Simulation summary

| Crystal | Space group | Case | Method | Volume [Å³ per atom] |
|---|---|---|---|---|
| BaMn₂Bi₂ | #139 | at 1.5 GPa | BEEF-vdW | 29.1 |